DFT results

Formula  Symmetry  System  Functional  Remark  Result
InGaPSb  Pmm2  -  vdW-DF2  doubtful: it includes the strain energy of another functional's geometry  energy of mixing from Ga2PSb and In2PSb in the P-4m2 structure 18.80 meV/atom
(11$\bar{2}$0) ordered Cd$_{0.5}$Zn$_{0.5}$Te surface  P3m1  d$_{slab}$ = 6.8 Å  PBE+D3(BJ)  -  calculated band gap 2.15 eV
(001) pyrite-type MgF$_2$ surface  -  d$_{slab}$ = 10.0 Å  r2SCAN+D4  -  electron affinity 2.41 eV
(100) Fe$_2$CoNi surface  Imm2  d$_{slab}$ = 4.9 Å  DFT-LDA  doubtful: it includes the strain energy of another functional's geometry  surface energy 3.10 J/m²
B$_2$O$_3$  R$\bar{3}$c  -  r2SCAN+rVV10  -  calculated smallest direct gap 5.772 eV
LaPtNiSi2  I4mm  (100) surface, 4.2 Å film  DFT (PBEsol)  -  mean distance to the nearest neighbour 2.469 Å; distance between the film's outermost nuclei 2.143 Å; shortest distance between two atoms 2.253 Å
B2 AlNi  -  Ge atom occupying an Al lattice site, 1 out of 16  MS2  doubtful: it includes the strain energy of another functional's geometry  substitution energy 0.84 eV
(100) TiNiGe$_2$ surface  Pmn2$_1$  d$_{slab}$ = 7.7 Å  DFT (PBEsol)  -  surface energy 1.31 J/m²
(010) PtPd$_3$Ni$_2$Si$_3$ surface  Amm2  d$_{slab}$ = 15.8 Å  DFT (r2SCAN)  -  surface energy 1.98 J/m²
ordered Mg$_{0.5}$Zn$_{0.5}$O  P$\bar{4}$m2  neutral Mg vacancy, simulation box of 64 atoms  RPBE  -  net spin moment of the cell 2 μB; largest spin moment on one atom 0.352 μB
(100) InGaAlSb$_3$ surface  Imm2  d$_{slab}$ = 4.4 Å  PET-OMat-S (machine-learned potential)  -  surface energy 0.37 J/m²
VNbO$_4$  I$\bar{4}$m2  -  DFT (PBE)  -  density of states within about 0.4 eV of the Fermi level 0.514 states/eV per atom; spin polarisation near the Fermi level 88.41 %; largest spin moment on one atom 1.693 μB
Li$_3$Ag  P6$_3$/mmc  Cu atom occupying a Li lattice site, 1 out of 18  optB88-vdW  doubtful: it includes the strain energy of another functional's geometry  substitution energy 0.18 eV
Li$_3$GaAlInO$_6$  Cm  -  MACE-MPA-0 (machine-learned potential)  -  shear modulus (Hill average) 70.11 GPa; Young's modulus (Hill average) 174.7 GPa; highest zone-centre vibration of the computed cell 635.2 cm⁻¹; energy of mixing from Li3GaAl2O6 and Li3GaIn2O6 in the C2/m structure 22.65 meV/atom; Poisson's ratio (Hill average) 0.246; longitudinal speed of sound in a polycrystal 6.654 km/s
(11$\bar{2}$0) ordered KCl$_{0.6}$Br$_{0.4}$ surface  R$\bar{3}$m  d$_{slab}$ = 9.0 Å  PBE+D3  -  electron affinity 1.54 eV
Cd3SSeTe  Imm2  (100) surface, 8.9 Å film  DFT (PBE)  -  mean distance to the nearest neighbour 2.612 Å; distance between the film's outermost nuclei 7.124 Å; shortest distance between two atoms 2.516 Å